| crystal | space group | functional | remark | result |
|---|---|---|---|---|
| Al₃CrO₈Zn₂ | R3̄m | r2SCAN+U | - | conduction-band effective mass 1.50 m0 |
| Al₃IrRh₂ | P4/mmm | DFT (r2SCAN) | - | absorptive part ε_2 of the interband dielectric function averaged from 800 to 2500 nm 21 |
| C₂₆H₂₈O₄ | P1̄ | r2SCAN+rVV10 | - | valence-band separation E_v1 − E_v2 0.12 eV |
| Co₂NiSi₂ | Pmma | DFT (r2SCAN) | - | magnon bandwidth 84 meV |
| AuCa₄Pt | C2/c | DFT (r2SCAN) | - | formation energy per atom -0.71 eV/atom |
| K3AcNp2Se6 | C2/m | r2SCAN+rVV10 | - | shortest Np–Se distance 2.95 Å; shortest Ac–Se distance 3.09 Å; shortest K–Se distance 3.26 Å |
| Al₃Cu₄Mg₂ | Cmce | DFT (r2SCAN) | - | free-carrier plasma frequency 5.55 eV; root-mean-square Fermi velocity 7.37 ×10⁵ m/s; λ × ρ_0 12.7 ×10⁻¹⁶ Ω m²; minimum plasma energy ħω_p 4.94 eV; maximum Drude plasma frequency 6.36 eV; resistivity scaling figure of merit ρλ for the best axis 10.2 ×10⁻¹⁶ Ω m² |
| Ga₂SSe₂ | Cc | r2SCAN shifted to the HSE06 gap | - | calculated energy difference ΔE (absorption onset minus band gap) 0.15 eV; lowest photon energy with direct absorption coefficient α_dir ≥ 10 μm⁻¹ 3.49 eV; optical absorption coefficient for vertical transitions at a wavelength of 589 nm 0.00 per μm; ideal PCE at 0.5 μm absorber thickness (direct transitions only) 14.5 % |
| LaGa6 | P4/nbm | DFT (r2SCAN) | - | free-carrier plasma frequency 3.99 eV; root-mean-square Fermi velocity 8.89 ×10⁵ m/s; λ × ρ_0 29.6 ×10⁻¹⁶ Ω m²; minimum plasma energy ħω_p 2.81 eV; maximum Drude plasma frequency 4.46 eV; resistivity scaling figure of merit ρλ for the best axis 24.6 ×10⁻¹⁶ Ω m² |
| AcKO₈S₂ | P1̄ | DFT (r2SCAN) | - | valence-band separation E_v1 − E_v2 0.03 eV |
| LaRh2IrGa4 | R-3m | DFT (r2SCAN) | - | average net Bader charge per La atom 1.48 e; average net Bader charge per Rh atom -0.85 e; average net Bader charge per Ir atom -0.99 e; average net Bader charge per Ga atom 0.30 e |
| AsMnNdO | P4/nmm | r2SCAN shifted to the HSE06 gap | 4f levels left out | calculated energy difference ΔE (absorption onset minus band gap) 0.15 eV; lowest photon energy with direct absorption coefficient α_dir ≥ 10 μm⁻¹ 2.52 eV; optical absorption coefficient for vertical transitions at a wavelength of 589 nm 6.4 per μm; ideal PCE at 0.5 μm absorber thickness (direct transitions only) 25.0 % |
| Hf2CuZn16 | R3m | DFT (r2SCAN) | - | formation energy per atom -0.13 eV/atom |
| FeMgO₁₀Si₄ | P4/ncc | r2SCAN+U | - | pressure derivative of the band gap 0.3 meV/GPa; calculated V(dE_g/dV) -0.03 eV; calculated change in the smallest direct energy gap per unit volumetric strain -0.03 eV; d(log moment)/d(log volume) -0.02; bulk modulus under hydrostatic loading 117 GPa |
| CaZr2Pd3 | P4/mmm | DFT (r2SCAN) | - | average net Bader charge per Ca atom 1.34 e; average net Bader charge per Zr atom 1.64 e; average net Bader charge per Pd atom -1.54 e |
| La4Y3 | I4/mmm | DFT (r2SCAN) | - | V/N 36.3 Å3/atom |